First-principles data

TiTa2Nb2 (I4/mmm), (001) surface; RPBE; RPBE-calculated nitrogen adsorption energy ΔE_N* -2.59 eV
Zr3SiN2 (P63/mmc), (10-10) surface; RPBE; RPBE-calculated nitrogen adsorption energy ΔE_N* -1.19 eV
Y3Al(100) slab (Pm-3m, cubic); RPBE; RPBE-calculated nitrogen adsorption energy ΔE_N* -3.11 eV
LiBa3N (C2/m), (100) surface; RPBE; RPBE-calculated nitrogen adsorption energy ΔE_N* -0.62 eV
Mo5GeB2 (I4/mcm), (001) surface; RPBE; RPBE-calculated nitrogen adsorption energy ΔE_N* -1.58 eV
Fe13Ga3(100) slab (Amm2, orthorhombic); RPBE; RPBE-calculated nitrogen adsorption energy ΔE_N* -0.40 eV
ScMn6Sn6(0001) slab (P6/mmm, hexagonal); RPBE; RPBE-calculated nitrogen adsorption energy ΔE_N* -0.49 eV
CaMgGe(101) slab (Pnma, orthorhombic); RPBE; RPBE-calculated nitrogen adsorption energy ΔE_N* -0.35 eV
Sc3SiTe2 (C2/m, monoclinic); RPBE; RPBE-calculated nitrogen adsorption energy ΔE_N* -0.79 eV
LaCu2Ge2(103) slab (I4/mmm, tetragonal); RPBE; RPBE-calculated nitrogen adsorption energy ΔE_N* 0.27 eV
Hf2Zr2Co2In5(001) slab (P2/m, monoclinic), slab: large; RPBE; RPBE-calculated nitrogen adsorption energy ΔE_N* -1.36 eV
ThMgPb(001) slab (I4/mmm, tetragonal); RPBE; RPBE-calculated nitrogen adsorption energy ΔE_N* -1.27 eV
Re4As5S4(100) slab (F-43m, cubic); RPBE; RPBE-calculated nitrogen adsorption energy ΔE_N* 1.10 eV
Sc2Ge(210) slab (Pnma, orthorhombic); RPBE; RPBE-calculated nitrogen adsorption energy ΔE_N* -2.75 eV
Ba3Zn3Ga2 (Cmcm), (010) surface; RPBE (remark: relaxed again to a volume 8% larger than its try's); RPBE-calculated nitrogen adsorption energy ΔE_N* -0.44 eV
NaCo2Ga3(100) slab (Cmcm, orthorhombic); RPBE; RPBE-calculated nitrogen adsorption energy ΔE_N* 0.53 eV
Ti4Nb3Al9(101) slab (P4/mmm, tetragonal); RPBE; RPBE-calculated nitrogen adsorption energy ΔE_N* -1.66 eV
La5PSe4 (R-3m), (10-110) surface; RPBE; RPBE-calculated nitrogen adsorption energy ΔE_N* -0.01 eV
Nb2S(001) slab (C2/m, monoclinic); RPBE; RPBE-calculated nitrogen adsorption energy ΔE_N* -0.13 eV
BaRh2Si2(110) slab (P21/c, monoclinic); RPBE; RPBE-calculated nitrogen adsorption energy ΔE_N* -0.03 eV
BaAu5 (P6/mmm, hexagonal); RPBE; RPBE-calculated nitrogen adsorption energy ΔE_N* 1.82 eV
LiSc3Te4(100) slab (I4/mmm, tetragonal); RPBE; RPBE-calculated nitrogen adsorption energy ΔE_N* 0.21 eV
inverse perovskite Pr3InN(100) slab; RPBE; RPBE-calculated nitrogen adsorption energy ΔE_N* -1.36 eV
RhCuGa2(110) slab (Cmme, orthorhombic); RPBE; RPBE-calculated nitrogen adsorption energy ΔE_N* 1.27 eV